Calculated properties

pyrochlore TaAgO3 in No. 227, ε_biax = -2.4% in the (110) plane by r2SCAN => mean electron effective mass 0.45 electron masses
2H-MoTe2 in No. 194, external pressure of 1 GPa by PBEsol => mean electron effective mass 0.46 electron masses
B2NP in No. 156 by PBE => mean electron effective mass 0.42 electron masses
Ta2O5 in Pmmn, -1.5% biaxial strain in the (010) plane by PBEsol => mean electron effective mass 0.41 electron masses
Hf2BiNaO6 in No. 123 by PBEsol => mean electron effective mass 0.41 electron masses
wurtzite AlN in P63mc, +1% uniaxial strain along [0001], other dimensions held by PBEsol+D3(BJ) => mean electron effective mass 0.30 electron masses
SrZnNF in P4/nmm by PBEsol => mean electron effective mass 0.28 electron masses
LuSH in No. 129 by r2SCAN+rVV10 => mean electron effective mass 0.35 electron masses
TiSiC2 in No. 156 by r2SCAN (remark: doubtful) => mean electron effective mass 0.92 electron masses
AlGaSc2O6 in No. 187, ε_biax = -2.4% in the (0001) plane by PW91 => mean electron effective mass 0.57 electron masses
Al2YInN4 in No. 111 by PBE => mean electron effective mass 0.22 electron masses
Sr2ZrSnO6 in P4/m, +1% biaxial strain in the (110) plane by PBEsol => mean electron effective mass 0.44 electron masses